DFT results

Task: estimate the r2SCAN result for MgZn$_{2}$Ga$_{7}$ (Cmmm).
Answer: L* 92, redness (a*) 0.00, CIELAB yellow-blue coordinate b* 0.00 and CIELAB chroma 0.00

Task: estimate the r2SCAN result for Ca3Ni2Si3 (Cmcm).
Answer: L* 74, redness (a*) -3, CIELAB yellow-blue coordinate b* 3 and CIELAB chroma 4

Q: What does r2SCAN give for TiPt$_{2}$Zn (I4/mmm)?
A: The L* is 79, the redness (a*) is -2, the CIELAB yellow-blue coordinate b* is 3 and the CIELAB chroma is 4.

Task: estimate the r2SCAN+rVV10 result for InBi (Fm$\bar{3}$m).
Answer: L* 93, redness (a*) -1, CIELAB yellow-blue coordinate b* 1 and CIELAB chroma 1

Q: What does r2SCAN give for Cr$_{6}$GaSi (Pm$\bar{3}$)?
A: The L* is 79, the redness (a*) is 1, the CIELAB yellow-blue coordinate b* is -1 and the CIELAB chroma is 2.

Task: estimate the r2SCAN result for CaMg$_{2}$Rh (Cmcm).
Answer: L* 82, redness (a*) 0.00, CIELAB yellow-blue coordinate b* 3 and CIELAB chroma 3

Task: estimate the r2SCAN result for Sc$_{6}$CN$_{2}$ (C2/m).
Answer: L* 65, redness (a*) 9, CIELAB yellow-blue coordinate b* 14 and CIELAB chroma 16

Q: What does r2SCAN give for Eu$_{3}$Ag$_{2}$ (P4/mbm)?
A: The L* is 80, the redness (a*) is 0.00, the CIELAB yellow-blue coordinate b* is 4 and the CIELAB chroma is 4.

Task: estimate the r2SCAN result for MgPt$_{4}$Zn$_{8}$ (I4/mmm).
Answer: L* 83, redness (a*) 2, CIELAB yellow-blue coordinate b* 14 and CIELAB chroma 14

Q: What does r2SCAN give for perovskite RbYbF$_{3}$?
A: The L* is 25, the redness (a*) is -1, the CIELAB yellow-blue coordinate b* is -13 and the CIELAB chroma is 13.

Task: estimate the r2SCAN result for Cu$_{5}$ZnGa$_{2}$ (P4/mmm).
Answer: L* 74, redness (a*) -3, CIELAB yellow-blue coordinate b* -9 and CIELAB chroma 9

Task: estimate the r2SCAN result for Mo$_{3}$RuBe$_{8}$ (P3m1).
Answer: L* 80, redness (a*) 1, CIELAB yellow-blue coordinate b* -4 and CIELAB chroma 4

Q: What does r2SCAN give for WC-type NbN (P-6m2)?
A: The L* is 72, the redness (a*) is 0.00, the CIELAB yellow-blue coordinate b* is -2 and the CIELAB chroma is 2.

Task: estimate the r2SCAN result for NbRhZn$_{2}$ (Pmmn).
Answer: L* 79, redness (a*) 1, CIELAB yellow-blue coordinate b* 7 and CIELAB chroma 7

Task: estimate the r2SCAN result for TaCuZnGa (Pmmm).
Answer: L* 70, redness (a*) 0.00, CIELAB yellow-blue coordinate b* -6 and CIELAB chroma 6

Q: What does r2SCAN give for Hf$_{3}$Zr$_{4}$TiN$_{8}$ (R$\bar{3}$m)?
A: The L* is 95, the redness (a*) is -3, the CIELAB yellow-blue coordinate b* is 11 and the CIELAB chroma is 11.

Q: What does r2SCAN+rVV10 give for Y$_{8}$PdGe$_{3}$Te$_{4}$ (R$\bar{3}$m)?
A: The L* is 67, the redness (a*) is 4, the CIELAB yellow-blue coordinate b* is 2 and the CIELAB chroma is 5.

Task: estimate the r2SCAN result for Y$_{2}$Pd$_{2}$Ag$_{3}$ (C2/m).
Answer: L* 74, redness (a*) 4, CIELAB yellow-blue coordinate b* 0.00 and CIELAB chroma 4

Q: What does r2SCAN give for τ-Zr$_{2}$Ni$_{21}$B$_{6}$?
A: The L* is 78, the redness (a*) is -1, the CIELAB yellow-blue coordinate b* is 2 and the CIELAB chroma is 3.

Task: estimate the r2SCAN result for LaCo$_{2}$As$_{2}$ (P4/nmm).
Answer: L* 71, redness (a*) 4, CIELAB yellow-blue coordinate b* 4 and CIELAB chroma 6

Q: What does r2SCAN give for Zr$_{3}$Ru$_{4}$Ga (P4/mmm)?
A: The L* is 76, the redness (a*) is 0.00, the CIELAB yellow-blue coordinate b* is -1 and the CIELAB chroma is 1.

Q: What does r2SCAN give for W$_{3}$BC (Cmcm)?
A: The L* is 81, the redness (a*) is -1, the CIELAB yellow-blue coordinate b* is 5 and the CIELAB chroma is 5.

Q: What does r2SCAN give for ZrSnTe (I4/mmm)?
A: The L* is 76, the redness (a*) is 3, the CIELAB yellow-blue coordinate b* is 2 and the CIELAB chroma is 3.

Q: What does r2SCAN give for SrAu$_{2}$Ga$_{2}$ (I4/mmm)?
A: The L* is 86, the redness (a*) is 0.00, the CIELAB yellow-blue coordinate b* is 3 and the CIELAB chroma is 3.